DFT results

With RPBE//rev-vdW-DF2, we obtain for the decomposition of surface-bound CHC(C)CHCHC to surface-bound CHCHC and CHCC on silicon-terminated NiSi2(111) (remark: not checked against measurements; the surface itself rearranges) a reaction energy (each species adsorbed separately) of 0.35 eV.
Calculations on the reaction MoO2Cl2 → MoO2Cl2* (between the inhibitors) at a full inhibitor layer of butanal (bound by butanal → C4H7O* + ½ H2; 5.9 per nm²) on clean Mo(110) surface (1.54 nm² supercell) with optB88-vdW//r2SCAN+rVV10 (remark: not checked against measurements; other bonds change too) yield a reaction energy (from the separated reactants to the adsorbed products) of -1.24 eV.
With r2SCAN+rVV10//rev-vdW-DF2, we obtain for the reaction AlCl2* → AlCl* + Cl* on Rh(111) (remark: this method puts whole depositions too far uphill; the slab's lower magnetic state isn't used) a reaction energy (each species adsorbed separately) of -0.27 eV.
With optB88-vdW//r2SCAN+rVV10, we obtain for the reaction O-[C3H9Si]* + Ru(acac)2(CO)2 → O-Ru(acac)(CO)2* + [C3H9Si]acac (Ru(acac)2(CO)2 = bis(acetylacetonato)dicarbonylruthenium) at a full inhibitor layer of (dimethylamino)trimethylsilane (bound by SiMe3(NMe2) + H* → SiC3H9* + C2H7N; 2.8 per nm²), less one molecule per cell, on a-SiO2 with an OH site density of 4.1 sites/nm² (1.45 nm² supercell) (remark: not checked against measurements; one patch of a glass that a learned potential made; the slab has a lower form) a reaction energy (from the separated reactants to the adsorbed products) of 1.31 eV and a reaction energy (from the separated reactants to the separated products) of 1.70 eV.
With optB88-vdW//r2SCAN+rVV10, we obtain for the reaction [C2H5O]* + HfI4 → I* + [C2H5O]HfI3 at a full inhibitor layer of ethanol (bound by EtOH → C2H5O* + ½ H2; 5.7 per nm²), less one molecule per cell, on clean Ru(0001) surface (1.57 nm² supercell) (remark: not checked against measurements) a reaction energy (from the separated reactants to the adsorbed products) of -2.50 eV.
With r2SCAN+rVV10//rev-vdW-DF2, we obtain for the Langmuir–Hinshelwood step MoI* + H* → Mo* + HI* on Si-terminated Mo3Si(110) (remark: this method puts whole depositions too far uphill) a reaction energy (each species adsorbed separately) of 1.87 eV.
With r2SCAN+rVV10//rev-vdW-DF2, we obtain for the dissociation of adsorbed C2 into 2 C adatoms on Al/Rh-terminated RhAl(110) (remark: not checked against measurements) a reaction energy (each species adsorbed separately) of 2.07 eV.
With HSE06-D3(BJ)//r2SCAN+rVV10, we obtain for the reaction Si-H* + MoOCl4 → Si-MoOCl3* + HCl (ligand exchange on a hydrogen-ended surface) on H-terminated Si(100)-(2×1) with one H per dimer atom (1.18 nm² surface cell) (remark: not checked against measurements) a reaction energy (from the separated reactants to the separated products) of -0.42 eV, a reaction energy (from the separated reactants to the separated products, at the best site found) of -0.39 eV, a reaction energy (from the separated reactants to the adsorbed products, before desorption) of -0.54 eV and a desorption energy of the gaseous product of 0.12 eV.
With rev-vdW-DF2//r2SCAN+rVV10, we obtain for the reaction Hf(MeCp)2Me(OMe) → C14H19HfO* + H* (by C-H scission; Hf(MeCp)2Me(OMe) = methoxo(methyl)bis(methylcyclopentadienyl)hafnium) at a full inhibitor layer of acetic acid (bound by AcOH → C2H3O2* + ½ H2; 7.4 per nm²), less one molecule per cell, on clean W(110) surface (1.48 nm² supercell) (remark: not checked against measurements; a product has no bond to the surface, and might desorb) a reaction energy (from the separated reactants to the adsorbed products) of 0.93 eV.
With RPBE//rev-vdW-DF2, we obtain for the dissociation step *COH → *OH + *C on the (100) facet of CoSi terminated by both Co and Si (remark: not checked against measurements; the surface itself rearranges) a reaction energy (each species adsorbed separately) of -0.13 eV.
With r2SCAN+rVV10, we obtain for the reaction EtOH → OEt* + H* (by O-H scission, with the H going to the surface's N; EtOH = ethanol) on clean TiN (100) facet (1.16 nm² supercell) (remark: not checked against measurements) a reaction energy (from the separated reactants to the adsorbed products) of -0.86 eV.
With RPBE//rev-vdW-DF2, we obtain for SiH2OC(CF3)(CHC(CF3)(O))* → SiHOC(CF3)(CHC(CF3)(O))* + H* on Ir(111) (remark: not checked against measurements; a pose with a barely broken bond is lower) a reaction energy (each species adsorbed separately) of -0.82 eV.
With rev-vdW-DF2, we obtain for dissociation of adsorbed C2H6 into C2H5* and H* on Si-terminated CoSi2(111) (remark: not checked against measurements) a reaction energy (each species adsorbed separately) of -0.14 eV.
Calculations on the reaction Si(nBu)(OH)3 → C4H11O3Si* + H* (by O-H scission; Si(nBu)(OH)3 = butyltrihydroxysilane) on clean Cu(111) surface (0.88 nm² supercell) with rev-vdW-DF2//r2SCAN+rVV10 (remark: not checked against measurements) yield a reaction energy (from the separated reactants to the adsorbed products) of -0.89 eV.
With r2SCAN+rVV10, we obtain for the reaction [C2H5O]* + HfCl4 → Cl* + [C2H5O]HfCl3 at a full inhibitor layer of ethanol (bound by EtOH + OH* → C2H5O* + H2O; 5.9 per nm²), less one molecule per cell, on a-HfO2 with an OH site density of 6.7 sites/nm² (1.19 nm² supercell) (remark: not checked against measurements; in the adsorbed product the ligand only bridges to the surface; one patch of a glass that a learned potential made) a reaction energy (from the separated reactants to the adsorbed products) of -1.70 eV.
With optB88-vdW//rev-vdW-DF2, we obtain for the reaction Ti(Cp)* + H* → Ti* + CpH* on Si-terminated C54-TiSi2(111) (remark: this method puts whole depositions too far uphill) a reaction energy (each species adsorbed separately) of 2.06 eV.
With RPBE//rev-vdW-DF2, we obtain for the reaction Ta(CH3)* → Ta* + CH3* on N-terminated ε-TaN(10-11) (remark: this method puts whole depositions too far uphill) a reaction energy (each species adsorbed separately) of 0.63 eV.
With optB88-vdW//rev-vdW-DF2, we obtain for the reaction NH3* → NH2* + H* on Si-terminated TaSi2(10-12) (remark: not checked against measurements) a reaction energy (each species adsorbed separately) of -0.69 eV.
With PBE0-D3(BJ) on r2SCAN+rVV10 geometries, we obtain for the reaction Hf-O + H2O → Hf-OH + H-O of one molecule with one Hf-O bond in HfAl2O5 in the amorphous state (one scissile bond of 2.07 Å picked for a low-energy TS, attacked Hf centre bearing 7 O, departing O bearing 2 Al and 1 Hf at 103° and 104° to the scissile bond) (remark: the same calculation in r2SCAN+rVV10 missed its lab check on reaction energies; a learned potential made the glass; other bonds change too; the search is unsure in glasses with a metal; the attacked bond doesn't fully break; includes a lasting rearrangement of the glass) a reaction energy (from the free gas and the empty glass, negative if favourable) of -0.80 eV.
With RPBE//rev-vdW-DF2, we obtain for Mo(PF3)6* dissociation to Mo(PF3)5* and PF3* on the silicon-terminated hexagonal MoSi2(10-11) surface (remark: this method puts whole depositions too far uphill) a reaction energy (each species adsorbed separately) of 0.53 eV.
With r2SCAN on r2SCAN+rVV10 geometries, we obtain for the reaction Si-N + HF → Si-F + H-N of one molecule with one Si-N bond in amorphous SiCN:H with a hydrogen content of 39 at.% (simulation cell Si36N22C28H54) (one representative scissile bond of 1.77 Å making angles of 113° and 119° at N, first shells: 1 N and 3 C around the attacked Si, 3 Si around the leaving N) (remark: the same calculation in r2SCAN+rVV10 missed its lab check on reaction energies; the glass is a bond-switching model) a reaction energy (from the free gas and the empty glass, negative if favourable) of 0.03 eV.
With PBE0-D3(BJ) on r2SCAN+rVV10 geometries, we obtain for the reaction Zr-O + NH3 → Zr-NH2 + H-O of one molecule with one Zr-O bond in ZrO2 in the amorphous state (at one 2.18 Å bond picked for a low product, with the attacked Zr bonded to 6 O, and the leaving O to 4 Zr at angles of 100°, 103° and 106° to the bond) (remark: the same calculation in r2SCAN+rVV10 missed its lab check on reaction energies; a learned potential made the glass; other bonds change too; the search is unsure in glasses with a metal; the attacked bond doesn't fully break) a reaction energy (from the free gas and the empty glass, negative if favourable) of -0.13 eV.
Calculations on the reaction SiH2N(C(CH3)(NCH(CH3)2))(CH(CH3)2)* → iPr-amd* + SiH2* on Ni-terminated δ-Ni2Si(100) (axes b < a < c) (iPr-amd: N,N'-diisopropylacetamidinate) with optB88-vdW//rev-vdW-DF2 (remark: not checked against measurements) yield a reaction energy (each species adsorbed separately) of 0.10 eV.
With optB88-vdW//r2SCAN+rVV10, we obtain for the reaction [C6H4N3]* + Mo(CO)6 → [C6H4N3]Mo(CO)5* + CO at a full inhibitor layer of benzotriazole (bound by benzotriazole + NH2* → C6H4N3* + NH3; 3.4 per nm²), less one molecule per cell, on amorphous Si3N4 with surface densities of 4.3 NH2 and 4.3 NH per nm² (1.16 nm² supercell) (remark: not checked against measurements; its edge-sharing tetrahedra may be unusually reactive; one patch of a glass that a learned potential made; the separated products may be too high; the slab has a lower form) a reaction energy (from the separated reactants to the separated products) of 0.32 eV.
Calculations on the etch step *AlF3 + *O + HF(g) + HF(g) → *AlF3-F + *O-H + HF(g) (HF splitting its H-F bond over AlF3 and O, with a second HF as the proton's relay) on fluorinated α-Al2O3(0001), with 15.3 bridging F per nm² (1.37 nm² cell) with r2SCAN+rVV10 (remark: not checked against measurements; a surface atom is also pulled from its site) yield a reaction energy (from the separated reactants to the separated products) of 0.27 eV, a reaction energy (from the separated reactants to the adsorbed products, before desorption) of -0.10 eV and a desorption energy of the gaseous product of 0.38 eV.
With r2SCAN+rVV10, we obtain for the reaction O-H* + ZrCl4 → O-ZrCl3* + HCl (first ligand exchange) on hydroxylated wurtzite ZnO(0001) with 5.6 bridging OH/nm² (1.08 nm² surface cell) (remark: not checked against measurements; the polar slab has an unscreened field) a reaction energy (from the separated reactants to the separated products) of -2.12 eV and a reaction energy (from the separated reactants to the separated products, at the best site found) of -2.36 eV.
Calculations on the reaction MoO(NH3)Cl2* → MoO(NH2)Cl2* + H* on Mo/N-terminated β-Mo2N(001) with rev-vdW-DF2 (remark: this method puts whole depositions too far uphill) yield a reaction energy (each species adsorbed separately) of -1.11 eV.
Calculations on the reaction Cl* + H* → HCl(g) (recombinative desorption) at neighbouring atoms of two dimers in one row (Si-Cl and Si-H) on otherwise bare Si(001)-2×1 with one Ge atom in the nearest like top site that isn't bonded to the site (2.36 nm² surface cell) with rev-vdW-DF2//r2SCAN+rVV10 (remark: not checked against measurements) yield a reaction energy (to the separated products) of 2.17 eV.
Calculations on the reaction SiH3N(C(CH3)(NCH3))(CH3)* → Me-amd* + SiH3* on Ni/Si-terminated NiSi(111) (Me-amd: N,N'-dimethylacetamidinate) with rev-vdW-DF2 (remark: not checked against measurements) yield a reaction energy (each species adsorbed separately) of -0.40 eV.
With r2SCAN on r2SCAN+rVV10 geometries, we obtain for the reaction Si-O + HBr → Si-Br + H-O of one molecule with one Si-O bond in phosphosilicate glass with one P to eight Si (modelled as Si32P4O74) (lowest found in a search over such bonds) (remark: the same calculation in r2SCAN+rVV10 missed its lab check on reaction energies; the glass is a bond-switching model) a reaction energy (from the free gas and the empty glass, negative if favourable) of 0.13 eV.
Calculations on the reaction Ru(dmbd)(CO)3* → Ru(CO)3* + dmbd* on Al-terminated RuAl(100) (dmbd: 2,3-dimethylbutadiene) with optB88-vdW//rev-vdW-DF2 (remark: this method puts whole depositions too far uphill) yield a reaction energy (each species adsorbed separately) of -2.72 eV.